Calculated properties

FOPr (P4/nmm, #129); HSE06; maximum local spin moment 1.903 Bohr magnetons